Calculated properties

Formula; System; Method; Remark; Result
a free-standing (111) film of 5 cation layers cut from monoclinic (P21/c) HfO2; with 1 × (O replaced by 2 F) on each face per 49 Å² cell; one-shot HSE06 on r2SCAN+rVV10 orbitals and geometries; not checked against measurements; "surface energy (mean of both faces, relative to the crystal and free HF and H2O at 0 K) 0.61 J m⁻²; total energy referenced to the monoclinic (P21/c) bulk crystal and isolated HF and H2O at T = 0 K 186.4 meV per cation; energy of the exchange reaction between the bare film and HF, evolving H2O, per O replaced by 2 F (negative if exothermic) -2.233 eV; change in ionization potential relative to the bare film (from the bulk VBM, averaged over both surfaces) 0.67 eV"
wet-etch reaction in which liquid water breaks the Si-Si bond of silicon modeled as a Si(OH)3-SiH3 cluster; extra explicit H2O: 6, medium: pure water, mechanism: associative; ωB97M-V/SMD//B3LYP-D4; this method missed its lab check; "ΔE_el(separated reactants → reactant complex) -50.0 kJ mol⁻¹; electronic energy of the first transition state (Si–O bond formation with hydrogen transfer) with respect to the isolated reactants 17.6 kJ mol⁻¹; electronic energy of the adduct intermediate relative to the separated reactants 11.7 kJ mol⁻¹; electronic energy of the second transition state relative to the separated reactants (Si-Si breaks and H transfer) 37.9 kJ/mol; electronic energy change from the isolated reactants to the product complex -159.4 kJ mol⁻¹"
single W adatom on Mo(110) with 0.25 ML Co substituted into the top layer; -; r2SCAN+rVV10; "this method missed its lab check on metal adatoms; the added element's arrangement is assumed"; adsorption energy relative to the free atom (negative = bound) -6.603 eV
Si-O bond-breaking step for hydridosilsesquioxane (cluster model SiH2(OH)-OSiH3) reacting with OH⁻ in water; 3 additional explicit H₂O, etchant at 1 mol L⁻¹, associative reaction path; ωB97M-V/SMD//B3LYP-D4; this method missed its lab check; "overall free-energy barrier ΔG‡ (25 °C, largest climb from the reactants or any earlier minimum) 48.8 kJ mol⁻¹; common logarithm of the transition-state theory (TST) rate per bond per second in 1 molar etchant at 25 °C 4.2; per-bond log_10(k_TST/L mol⁻¹ s⁻¹) at 25 °C in the dilute limit 6.7"
non-crystalline sp² BN; one HF molecule, at rest in the deepest energy well of a single cell, centered 2.79 Å from the closest atom of the undisturbed matrix, with a closest contact of 1.75 Å between H and N; r2SCAN+rVV10; "the glass is a bond-switching model; for the intact gas, which may also react with the glass"; "highest harmonic frequency of the guest (host atoms fixed) 3130 1/cm; 2nd highest harmonic vibrational wavenumber of the guest in the rigid glass 890 1/cm; harmonic vibrational frequency of the guest's 3rd highest mode with the glass atoms frozen 820 1/cm; guest harm. vib. freq. (4th highest, glass fixed) 180 1/cm; guest harm. vib. freq. (5th highest, glass fixed) 140 1/cm; guest harm. vib. freq. (6th highest, glass fixed) 60 1/cm"
the reaction cyclo[CH(O)CHCHCHCHCH]* → C6H6* + O* on Ru(10-15); -; optB88-vdW//rev-vdW-DF2; the same calculation in rev-vdW-DF2 missed its lab check; activation energy from the adsorbed reactant 0.43 eV
gas-phase reaction CrCp(CO)2(NO) → CrCp(CO)(NO) + CO; -; a collision-limit estimate on ωB97M(2)//PBE0-D3(BJ); "not checked against measurements; far from the other functionals; a ground state's spin is unsure"; "common logarithm of an upper bound on the high-pressure-limit rate constant in s⁻¹ at 200 °C -14.7; common logarithm of an upper bound on the high-pressure-limit rate constant in s⁻¹ at 300 °C -8.8; common logarithm of an upper bound on the high-pressure-limit rate constant in s⁻¹ at 400 °C -4.7"
otherwise clean Ge(001)-2×1, with one C atom as the first atom's partner in its dimer; reaction H* + H* → H2(g) (recombinative desorption) at neighbouring atoms of two dimers in one row (Ge-H and Ge-H), 2.56 nm² cell; rev-vdW-DF2//r2SCAN+rVV10; "not checked against measurements; its electronic state is in doubt"; E_rxn to fully separated products 0.46 eV
low-density a-InGaZnO4 (ρ = 5.53 g/cm³); O atom (bonded to 2 Ga and 1 Zn at 1.82 to 2.03 Å) (the lower in coupling of 2 such), undefected host, quenched structure no. 8; r2SCAN with semicore states; "such values missed their lab check; a learned potential made the glass"; C_Q (e²qQ/h) of ¹⁷O 5.10 MHz
H-covered Si(111); reaction SiCl2(g) + H* → SiHCl2* (insertion in a surface bond) at a surface Si atom, 1.15 nm² cell; ωB97M-V//r2SCAN+rVV10 with a CCSD(T) cluster correction; not checked against measurements; "activation energy from the adsorbed state 0.52 eV; apparent activation energy (TS relative to the separated reactants) 0.25 eV; backward reaction barrier 2.10 eV; overall reaction barrier, maximum energy rise from any state to a subsequent state 0.52 eV"
interstitial O2 molecule in a-InGaZnO of composition In:Ga:Zn = 2:3:1; E_F at CBM, vs. O2(g), site bordering a void, molecular O2 with S = 1 for q = 0, one O without metal bonds, the other with O–Zn bond length 2.21 Å; DFT-r2SCAN; "a learned potential made the glass; not checked against measurements, and a related check on crystals missed; without dispersion; one site in one model"; "formation energy at charge 0 1.38 eV; formation energy at charge -1 0.42 eV; formation energy at charge -2 0.05 eV"
bare TiC(100); recoil ejection of C from the surface, kick along the outward normal to the C atom, which has 5 C-Ti bonds to the surface and is outermost, 0.75 nm² cell at 0 K; r2SCAN+rVV10 on r2SCAN geometries; not checked against measurements; frozen-geometry removal energy E_rem of neutral C 9.14 eV
perovskite-type SrHfO3 with 2 Sc on the Hf sublattice and 1 vacancy on the O sublattice per 8 formula units; unstressed, most stable arrangement identified, Pm space group, pseudo-cubic notation with a ≤ b ≤ c; PBEsol on r2SCAN+rVV10 geometries; not checked against measurements; "mean Born effective charge Z*_aa of Sc 2.81 e; bb component of the Born effective charge tensor averaged over Sc sites 4.35 e; mean Z*_cc(Sc) 4.39 e; mean Born effective charge Z*_aa of O -2.61 e; bb component of the Born effective charge tensor averaged over O sites -2.69 e; mean Z*_cc(O) -2.71 e"
amorphous Si36N22C28H54 (SiCN:H, [H] = 39 at.%); one NO molecule, bottleneck of one cell, d(center–nearest atom) = 2.06 Å in the unperturbed host, guest–host d_min = 2.21 Å for N···H; PBE0-D3(BJ) on r2SCAN+rVV10 geometries; "not checked against measurements; the glass is a bond-switching model; the search can miss sites where the gas takes an electron or reacts; the barrier is only a lower bound for its path; the top is approximate, as no saddle converged"; "E_a for permeation (highest transition state on the easiest route through the glass vs. the free gas) 0.03 eV; migration energy E_m (deepest site to the peak of the lowest-barrier path across the glass) 0.28 eV"
β-MoGe2; structure optimized with r2SCAN; PBEsol + Boltzmann transport with a constant mean free path; "the same calculation in r2SCAN missed its lab check; the mean Hall coefficient's sign depends on the scattering that is assumed"; "ordinary low-field Hall coefficient R_H for B ∥ a at 295 K (negative for electrons) -17.3 ×10⁻¹⁰ m³/C; ordinary Hall coefficient R_0 in the low-field limit (T = 295 K, H ∥ c, negative for electrons) 26.0 ×10⁻¹⁰ m³/C; ordinary Hall effect (OHE) coefficient averaged over orientations at 295 K (weak field, negative for electrons) -2.83 ×10⁻¹⁰ m³/C"
CCHCHCHCCHCHC(ads) on I-precovered Rh(111) with an I areal density of 3.0 × 10^14 cm⁻²; simulation cell of 1.01 nm² in the surface plane; r2SCAN+rVV10//rev-vdW-DF2; "the same calculation in rev-vdW-DF2 missed its lab check on clean surfaces; the slab's lower magnetic state isn't used"; "ΔE_f [CH4(g)/H2(g) reference] 9.02 eV; change in adsorption energy relative to the clean surface (positive = weaker binding) 0.88 eV"